We ran DFT-r2SCAN on monoclinic MnBaSi₂S₆ in C2/c and found that its normalized first moment of the occupied S 3p projected density of states about the VBM is -2.70 eV. When triclinic AlCuBrCl₃ in P1 is calculated with r2SCAN+rVV10, the normalized first moment of the occupied Cl 3p projected density of states about the VBM is -4.11 eV. When rhombohedral TiY₃Li₃Te₈ in R-3m is calculated with r2SCAN+rVV10, the normalized first moment of the occupied Te 5p projected density of states about the VBM is -2.22 eV. When CsBiCdI6 in P312 is calculated with r2SCAN+rVV10, the normalized first moment of the occupied Cd 4d projected density of states about the VBM is -7.47 eV, the electron occupation of the 5p subshell per iodine atom is 5.5 and the normalized first moment of the occupied I 5p projected density of states about the VBM is -1.01 eV. We ran r2SCAN+rVV10 on K2AgTaSe4 in Fddd and found that its normalized first moment of the occupied Se 4p projected density of states about the VBM is -2.02 eV. When Cs2SnTe4 in Pnma is calculated with r2SCAN+rVV10, the normalized first moment of the occupied Te 5s projected density of states about the VBM is -10.37 eV, the electron occupation of the 5p subshell per tellurium atom is 4.5 and the normalized first moment of the occupied Te 5p projected density of states about the VBM is -1.73 eV. When rhombohedral PaSc₃Tl₃S₈ in R-3m is calculated with r2SCAN+rVV10, the normalized first moment of the occupied Pa 5f projected density of states about the VBM is -1.46 eV, the electron occupation of the 3p subshell per sulfur atom is 4.7 and the normalized first moment of the occupied S 3p projected density of states about the VBM is -3.77 eV. We ran r2SCAN+rVV10 on monoclinic YPm₂Tl₃Se₆ in C2/m and found that its normalized first moment of the occupied Se 4p projected density of states about the VBM is -2.59 eV. We ran r2SCAN+rVV10 on CuSbS2 in P-1 and found that its normalized first moment of the occupied S 3p projected density of states about the VBM is -3.53 eV. We ran DFT-r2SCAN on cubic Ti₄InSe₈ in F-43m and found that its normalized first moment of the occupied Se 4p projected density of states about the VBM is -3.23 eV. When monoclinic PaBa₂Na₃S₆ in C2/m is calculated with r2SCAN+rVV10, the normalized first moment of the occupied S 3p projected density of states about the VBM is -1.18 eV. When rhombohedral CaK₂GeCl₆ in R3 is calculated with r2SCAN+rVV10, the normalized first moment of the occupied Cl 3p projected density of states about the VBM is -2.18 eV. We ran r2SCAN+rVV10 on orthorhombic CuY₂RbTe₄ in Cmcm and found that its normalized first moment of the occupied Te 5s projected density of states about the VBM is -10.98 eV, its electron occupation of the 5p subshell per tellurium atom is 4.8 and its normalized first moment of the occupied Te 5p projected density of states about the VBM is -2.54 eV. We ran r2SCAN+rVV10 on monoclinic SnUTl₂Te₄ in P2/m and found that its normalized first moment of the occupied Te 5p projected density of states about the VBM is -2.36 eV. When tetragonal Sr₄GeAs₄ in P4₂/nmc is calculated with r2SCAN+rVV10, the normalized first moment of the occupied As 4p projected density of states about the VBM is -1.60 eV. When monoclinic HgK₂SiS₄ in C2 is calculated with r2SCAN+rVV10, the normalized first moment of the occupied S 3p projected density of states about the VBM is -2.05 eV. We ran r2SCAN+rVV10 on monoclinic InBaSb in Cm and found that its normalized first moment of the occupied Sb 5s projected density of states about the VBM is -8.67 eV, its electron occupation of the 5p subshell per antimony atom is 4.1 and its normalized first moment of the occupied Sb 5p projected density of states about the VBM is -1.81 eV. When triclinic Hg₂BiRbBr₈ in P-1 is calculated with r2SCAN+rVV10, the normalized first moment of the occupied Hg 5d projected density of states about the VBM is -5.79 eV, the electron occupation of the 4p subshell per bromine atom is 5.5 and the normalized first moment of the occupied Br 4p projected density of states about the VBM is -1.55 eV. We ran r2SCAN+rVV10 on RaAc2ZnS5 in I4/mcm and found that its normalized first moment of the occupied S 3p projected density of states about the VBM is -1.80 eV. We ran r2SCAN+rVV10 on cubic ZrAg₃CsSe₄ in P-43m and found that its normalized first moment of the occupied Se 4p projected density of states about the VBM is -2.22 eV. When CsNaIn2I8 in P-3 is calculated with r2SCAN+rVV10, the normalized first moment of the occupied I 5p projected density of states about the VBM is -1.13 eV. We ran r2SCAN+rVV10 on monoclinic PdLa₂S₃ in C2/c and found that its normalized first moment of the occupied S 3p projected density of states about the VBM is -2.88 eV. We ran r2SCAN+U on rhombohedral PuK₃Cl₆ in R-3 and found that its normalized first moment of the occupied Cl 3p projected density of states about the VBM is -2.68 eV. When rhombohedral ThSrAs₂ in R-3m is calculated with r2SCAN+rVV10, the normalized first moment of the occupied As 4p projected density of states about the VBM is -1.40 eV.